DFT results

crystal; system; method; result
an isolated pair of neutral Cd and Sb atoms; lowest electronic state found, spin-unrestricted; scalar-relativistic r2SCAN; "S² expectation value at an internuclear distance of 0.35 Å 3.76; S² expectation value at an internuclear distance of 0.4 Å 3.76; S² expectation value at an internuclear distance of 0.45 Å 3.76; S² expectation value at an internuclear distance of 0.5 Å 1.75; S² expectation value at an internuclear distance of 0.6 Å 0.75; S² expectation value at an internuclear distance of 0.7 Å 0.76"
pyrrole adsorbed on bare W(110); associative (non-dissociative) adsorption at 0.88 nm⁻²; rev-vdW-DF2; shortest C(adsorbate)-W(surface) bond length 2.19 Å